| Crystal | Symmetry | Case | observed | Functional | Remark | Result |
|---|---|---|---|---|---|---|
| NaAgCdPbO4 | #82 | - | - | optB86b-vdW | - | volume per atom 17.1 A^3/atom |
| MgZn2S2Se | I-4m2 | - | - | PBEsol | - | lowest zone-centre optic mode frequency (negative when imaginary) 70.12 cm-1; ε∞ (isotropic average) 5.705; directionally averaged long-wavelength refractive index 2.389 |
| YTi2Rh3 | #123 | - | - | r2SCAN | - | directionally averaged bare plasma frequency 2.994 eV; intraband plasma frequency ωp (E ∥ ab) 3.546 eV; orientation-averaged ρλ product 19.04 10⁻¹⁶ Ω m²; resistivity–mean free path product in the basal plane 13.95 10⁻¹⁶ Ω m²; ρλ along the c-axis 70.67 10⁻¹⁶ Ω m² |
| γ-CuBr | #216 | under 1.5 GPa | CuBr (F-43m) at ambient pressure: bulk modulus 38.7 GPa | PBEsol | - | bulk modulus K 63 GPa |
| CdSe | #225 | - | CdSe (hexagonal, P63mc): band gap 1.74 eV | HSEsol | - | calculated band gap 0.23 eV |
| Cd2Zn3Se3Te2 | #160 | under biaxial strain of -0.5% in the (11-20) plane | - | r2SCAN | - | volume per atom 27.3 A^3/atom |
| Ba3PtN | Pm-3m | - | - | PBEsol | - | bulk modulus K 41 GPa |
| MgPb3S4 | #156 | - | - | r2SCAN | without LO-TO splitting | highest phonon wavenumber at q = 0 (without LO–TO splitting) 346 cm-1 |
| Cr2AlB | P63/mmc | -1.6% uniaxial strain along [11-20] | - | PBEsol | - | calculated band gap 0.00 eV |
| LiCu2BiS4 | #121 | (001) in-plane biaxial strain of +1.5%, no out-of-plane cell relaxation | - | PBEsol | - | lowest zone-centre optic mode frequency (negative when imaginary) 69.37 cm-1 |
| Ta2W2CN3 | #25 | - | - | AM05 | doubtful: it includes the strain energy of another functional's geometry | formation enthalpy -0.75 eV atom⁻¹ |
| RhCu2Ga | #123 | +3% axial strain along [110] at fixed cross-section | - | SevenNet-0 (machine-learned potential) | - | elastic strain energy 7.159 meV atom⁻¹; uniaxial stress (tension positive) 5.529 GPa |